Simulation summary

Compound & Space group & Method & Remark & Result & experimental value \\
\hline
magnesium sulfide & F-43m & r²SCAN & - & highest phonon frequency ω_max 433 cm-1; highest LO phonon frequency at Γ 433 cm-1; phonon band centre 249 cm-1; Θ_D from the first moment of the phonon DOS 479 K; largest gap in the phonon spectrum 22 cm-1; zero-point energy 46.4 meV atom⁻¹ & MgS (NaCl type, Fm-3m): zone-centre LO phonon 430 cm⁻¹ \\
ErMn2O5 & Pbam & r²SCAN+U & - & highest phonon frequency ω_max 733 cm-1; highest LO phonon frequency at Γ 731 cm-1; phonon band centre 390 cm-1; Θ_D from the first moment of the phonon DOS 749 K; largest gap in the phonon spectrum 0 cm-1; zero-point energy 72.6 meV atom⁻¹ & - \\
yttrium niobate & P2/c & r²SCAN & - & highest phonon frequency ω_max 848 cm-1; highest LO phonon frequency at Γ 842 cm-1; phonon band centre 370 cm-1; Θ_D from the first moment of the phonon DOS 710 K; largest gap in the phonon spectrum 0 cm-1; zero-point energy 68.8 meV atom⁻¹ & - \\
O11 Sr1 Ta4 & P6322 & r²SCAN & - & highest phonon frequency ω_max 908 cm-1; phonon band centre 371 cm-1; Θ_D from the first moment of the phonon DOS 712 K; largest gap in the phonon spectrum 30 cm-1; zero-point energy 69.0 meV atom⁻¹; specific heat at constant volume at 298 K 0.304 J/(g K) & - \\
KBiW2O8 & C2/c & r²SCAN & - & highest phonon frequency ω_max 940 cm-1; highest LO phonon frequency at Γ 935 cm-1; phonon band centre 345 cm-1; Θ_D from the first moment of the phonon DOS 662 K; largest gap in the phonon spectrum 42 cm-1; zero-point energy 64.2 meV atom⁻¹ & - \\
La5Ta2O12 & C2/m & r²SCAN & - & highest phonon frequency ω_max 733 cm-1; phonon band centre 296 cm-1; Θ_D from the first moment of the phonon DOS 568 K; largest gap in the phonon spectrum 23 cm-1; zero-point energy 55.1 meV atom⁻¹; specific heat at constant volume at 298 K 0.313 J/(g K) & - \\
Ag2(NH3)4SO4 & P-421c & r²SCAN+rVV10 & - & highest phonon frequency ω_max 3462 cm-1; phonon band centre 1133 cm-1; Θ_D from the first moment of the phonon DOS 2173 K; largest gap in the phonon spectrum 1584 cm-1; zero-point energy 210.6 meV atom⁻¹; specific heat at constant volume at 298 K 0.693 J/(g K) & - \\
O6 Rh3 Y1 & Cmmm & r²SCAN & has imaginary modes; may be too low, without LO-TO splitting & highest phonon frequency ω_max 721 cm-1 & - \\
NaSr4B3N6 & Im-3m & r²SCAN & - & highest phonon frequency ω_max 1766 cm-1; highest LO phonon frequency at Γ 1746 cm-1; phonon band centre 426 cm-1; Θ_D from the first moment of the phonon DOS 817 K; largest gap in the phonon spectrum 635 cm-1; zero-point energy 79.2 meV atom⁻¹ & - \\
vimsite (calcium metaborate dihydrate) & - & r²SCAN & - & highest phonon frequency ω_max 3710 cm-1; highest LO phonon frequency at Γ 3709 cm-1; phonon band centre 917 cm-1; Θ_D from the first moment of the phonon DOS 1759 K; largest gap in the phonon spectrum 2024 cm-1; zero-point energy 170.5 meV atom⁻¹ & - \\
Ge1 Hf1 S1 & P4/nmm & r²SCAN & may be too low, without LO-TO splitting & highest phonon frequency ω_max 321 cm-1 & - \\
As4 Cd1 Ga4 Se1 & R3m & r²SCAN & - & highest phonon frequency ω_max 280 cm-1; highest LO phonon frequency at Γ 280 cm-1; phonon band centre 168 cm-1; Θ_D from the first moment of the phonon DOS 323 K; largest gap in the phonon spectrum 0 cm-1; zero-point energy 31.3 meV atom⁻¹ & - \\
Br12 Rh1 S2 & R-3m & r²SCAN+rVV10 & has imaginary modes; may be too low, without LO-TO splitting & highest phonon frequency ω_max 315 cm-1 & - \\
As3 Cd4 Cs1 & P4/mmm & r²SCAN+rVV10 & - & highest phonon frequency ω_max 192 cm-1; highest LO phonon frequency at Γ 191 cm-1; phonon band centre 102 cm-1; Θ_D from the first moment of the phonon DOS 195 K; largest gap in the phonon spectrum 0 cm-1; zero-point energy 18.9 meV atom⁻¹ & - \\
Ba3 S7 Ti2 & I4/mmm & r²SCAN & has imaginary modes; may be too low, without LO-TO splitting & highest phonon frequency ω_max 426 cm-1 & - \\
TiO(IO3)2 & Cmc21 & r²SCAN+rVV10 & - & highest phonon frequency ω_max 883 cm-1; highest LO phonon frequency at Γ 883 cm-1; phonon band centre 361 cm-1; Θ_D from the first moment of the phonon DOS 693 K; largest gap in the phonon spectrum 39 cm-1; zero-point energy 67.2 meV atom⁻¹ & - \\
Pd13 Te3 & Fd-3m & r²SCAN & - & highest phonon frequency ω_max 204 cm-1; phonon band centre 114 cm-1; Θ_D from the first moment of the phonon DOS 219 K; largest gap in the phonon spectrum 16 cm-1; zero-point energy 21.3 meV atom⁻¹; specific heat at constant volume at 298 K 0.219 J/(g K) & - \\
Eu1 Ge4 In2 Ir4 & I-42m & r²SCAN & may be too low, without LO-TO splitting & highest phonon frequency ω_max 314 cm-1 & - \\
cobalt metastannate & R3c & r²SCAN+U & - & highest phonon frequency ω_max 696 cm-1; phonon band centre 350 cm-1; Θ_D from the first moment of the phonon DOS 672 K; largest gap in the phonon spectrum 28 cm-1; zero-point energy 65.2 meV atom⁻¹; specific heat at constant volume at 298 K 0.428 J/(g K) & - \\
Ba2Cu3RhF12 & R-3m & r²SCAN & may be too low, without LO-TO splitting & highest phonon frequency ω_max 570 cm-1 & - \\
cesium hydrogen selenate & P21/c & r²SCAN & - & highest phonon frequency ω_max 2924 cm-1; highest LO phonon frequency at Γ 2924 cm-1; phonon band centre 522 cm-1; Θ_D from the first moment of the phonon DOS 1001 K; largest gap in the phonon spectrum 1510 cm-1; zero-point energy 97.1 meV atom⁻¹ & - \\
SrCa2Te3 & Immm & r²SCAN+rVV10 & - & highest phonon frequency ω_max 212 cm-1; highest LO phonon frequency at Γ 212 cm-1; phonon band centre 116 cm-1; Θ_D from the first moment of the phonon DOS 222 K; largest gap in the phonon spectrum 0 cm-1; zero-point energy 21.5 meV atom⁻¹ & - \\
Ge1 Pt1 S4 & C2/m & r²SCAN+rVV10 & - & highest phonon frequency ω_max 368 cm-1; phonon band centre 248 cm-1; Θ_D from the first moment of the phonon DOS 475 K; largest gap in the phonon spectrum 0 cm-1; zero-point energy 46.0 meV atom⁻¹; specific heat at constant volume at 298 K 0.332 J/(g K) & - \\
S1 Te1 & P212121 & r²SCAN+rVV10 & - & highest phonon frequency ω_max 346 cm-1; highest LO phonon frequency at Γ 345 cm-1; phonon band centre 154 cm-1; Θ_D from the first moment of the phonon DOS 295 K; largest gap in the phonon spectrum 51 cm-1; zero-point energy 28.6 meV atom⁻¹ & - \\